First-principles data

## HCOOH* dissociation to CHOH* + O* on CO/Mo(321) with 9.0 CO species/nm², lateral cell area: 1.11 nm²
harmonic transition-state theory on rev-vdW-DF2 results
remark: this method missed its lab check on clean surfaces' barriers; the layer rearranges into a higher form than its reference, and a lower one may exist; the layer has a lower arrangement that the search missed; the barrier may be too high, as the path starts above the reactants' lowest state; the search may have missed a lower arrangement of the layer
log10 of the backward rate constant in s⁻¹ (300 °C, per site at unit coverages): 0.6

## chlorine substituting for oxygen in amorphous gallium zinc oxide with Ga:Zn = 1:1, at an O site with original bond lengths of 1.83 and 1.84 Å (Ga–O) and 1.98 Å (Zn–O)
HSE06 hybrid DFT results
remark: a learned potential made the glass; not checked against measurements; one site in one model; includes a lasting rearrangement of the glass
Fermi level, counted upwards from the conduction band minimum, at which the ion takes two electrons and parts into a neutral O vacancy and a distant ion (charge +1): -0.03 eV